Simulation summary

At the N12 level, the (001) surface of Hf2Pt3 in I4/mmm (14.6 Å film) (remark: doubtful: it includes the strain energy of another functional's geometry) shows a surface energy of 2.18 J/m².
According to SevenNet-0 (machine-learned potential), the (100) surface plane of CeCo2Ge2 in I4/mmm, No. 139 (8.0 Å thick) has a surface energy of 1.08 J/m².
According to MACE-MPA-0 (machine-learned potential), the (010) surface of Ga2AlB2As5 in Cm (7.4 Å film) has a surface energy of 0.42 J/m².
According to r²SCAN, the (10-10) surface plane of AsFrSn in P6_3mc, No. 186 (7.3 Å thick) has a surface energy of 0.41 J/m².
According to GGA-PBEsol, the (001) surface plane of BaP2Pd8 in C2/m, No. 12 (15.0 Å thick) has a surface energy of 1.38 J/m².
At the PET-MAD-S 1.6 (machine-learned potential) level, the (110) surface plane of H6PtSr2 in Cmce, No. 64 (7.7 Å thick) shows a surface energy of 0.68 J/m².
At the SevenNet-0 (machine-learned potential) level, the (11-20) surface plane of Ga2MnRh3 in P-3m1, No. 164 (4.2 Å thick) shows a surface energy of 1.58 J/m².
At the LDA level, the (100) surface plane of HfMn2P2 in I4/mmm, No. 139 (7.6 Å thick) (remark: doubtful) shows a surface energy of 2.90 J/m².
According to r²SCAN+D3(BJ), the (100) surface of SrZnIn2Sn in I4mm (9.5 Å film) has a surface energy of 0.71 J/m².
According to PET-MAD-S 1.6 (machine-learned potential), the (110) surface of Ta3Ag2 in I4/mmm (9.5 Å film) has a surface energy of 2.03 J/m².
According to SCAN+rVV10, the (10-10) surface plane of AlTaTi in P6_3/mmc, No. 194 (11.8 Å thick) (remark: doubtful: it includes the strain energy of another functional's geometry) has a surface energy of 2.71 J/m².
According to BEEF-vdW, the (11-20) surface of Y2Cu2GeSn in P3m1 (8.7 Å film) (remark: doubtful: it includes the strain energy of another functional's geometry) has a surface energy of 1.30 J/m².
According to r²SCAN, the (100) surface plane of Al5Co2Ta in I4/mmm, No. 139 (9.7 Å thick) has a surface energy of 2.19 J/m².
According to r²SCAN, the (101) surface plane of Al3NiRu2 in P4/mmm, No. 123 (8.4 Å thick) has a surface energy of 2.67 J/m².
At the HSE level, the (0001) surface plane of Au2CuZn4 in R-3m, No. 166 (20.4 Å thick) (remark: doubtful: it includes the strain energy of another functional's geometry) shows a surface energy of 0.82 J/m².
At the r²SCAN+SOC level, the (010) surface of CuBSSe in Cc (14.4 Å film) (remark: doubtful: it includes the strain energy of another functional's geometry) shows a surface energy of 0.36 J/m².
At the GGA-PBEsol level, the (100) surface of MgLaRhGe2 in I-4m2 (12.5 Å film) shows a surface energy of 1.41 J/m².
At the r²SCAN+rVV10 level, the (10-10) surface plane of CrNTa in P31m, No. 157 (13.1 Å thick) (remark: doubtful: it includes the strain energy of another functional's geometry) shows a surface energy of 2.60 J/m².
According to HISS+SOC, the (101) surface of La2Ni2O5 in P42/m (8.3 Å film) (remark: doubtful: it includes the strain energy of another functional's geometry) has a surface energy of 1.30 J/m².
According to LDA, the (100) surface plane of CaFeGe2Mn in I-4m2, No. 119 (7.7 Å thick) (remark: doubtful: it includes the strain energy of another functional's geometry) has a surface energy of 1.72 J/m².
At the r²SCAN+SOC level, the (001) surface of LaZn2In in Pmma (15.3 Å film) shows a surface energy of 0.63 J/m².
According to MACE-MPA-0 (machine-learned potential), the (110) surface plane of Pb5S6Sn in P2/m, No. 10 (3.6 Å thick) has a surface energy of 0.38 J/m².
At the AM05 level, the (10-10) surface plane of Ag5Se in P-62m, No. 189 (8.7 Å thick) (remark: doubtful: it includes the strain energy of another functional's geometry) shows a surface energy of 1.07 J/m².
At the r²SCAN level, the (001) surface plane of tetragonal barium molybdate (6.3 Å thick) shows a surface energy of 0.42 J/m².
According to GGA-PBEsol, the (100) surface plane of Al5Cu3 in C2/m, No. 12 (9.2 Å thick) has a surface energy of 1.17 J/m².
At the CHGNet 0.3.0 (machine-learned potential) level, the (100) surface plane of Ge2Ni2Tb in I4/mmm, No. 139 (4.0 Å thick) shows a surface energy of 0.90 J/m².
According to PET-OMat-S (machine-learned potential), the (100) surface of ScCoBN in P4/nmm (6.6 Å film) has a surface energy of 2.10 J/m².
At the BEEF-vdW level, the (110) surface plane of strontium tungstate in Cmc2_1, No. 36 (3.7 Å thick) (remark: doubtful: it includes the strain energy of another functional's geometry) shows a surface energy of 0.33 J/m².
At the MACE-MPA-0 (machine-learned potential) level, the (100) surface plane of AuPSr in I-4m2, No. 119 (8.6 Å thick) shows a surface energy of 0.74 J/m².
At the GGA-PBEsol level, the (11-20) surface plane of NiO2Pt in R-3m, No. 166 (5.7 Å thick) (remark: not the ground state) shows a surface energy of 1.38 J/m².
At the LDA level, the (001) surface plane of AsRuSe in P2_1/c, No. 14 (14.1 Å thick) (remark: doubtful: it includes the strain energy of another functional's geometry) shows a surface energy of 1.20 J/m².
According to HSE, the (11-20) surface plane of Co5Cu in P-6m2, No. 187 (7.4 Å thick) (remark: doubtful: it includes the strain energy of another functional's geometry) has a surface energy of 1.50 J/m².